PBEsol on HSE06 geometries predicts that N on O's site next to Zr on La's site in hexagonal La2O3 in P-3m1 (charge +3, spin 1/2, on the O site with 4 La at a mean 2.39 Å, about C1 symmetry) has a total spin-up minus spin-down population of the La atoms of 0.04 electrons, a total spin-up minus spin-down population of the N atoms of 0.60 electrons, a total spin-up minus spin-down population of the O atoms of 0.35 electrons and a total spin-up minus spin-down population of the Zr atoms of 0.00 electrons.